Crystal; System; Functional; Remark; Cartesian force constant between the bond's two atoms (along the bond) [eV/Å²]
AlN(0001) covered by 3/4 ML OH + 1/4 ML H₂O at Al atop sites; band of the O-H stretch of hydrogen-bonded OH bonded to Al (one mode per cell), lateral cell size 1.0 nm²; r²SCAN+rVV10; "the slab has an unscreened polarization field; noisy force constants"; 46.1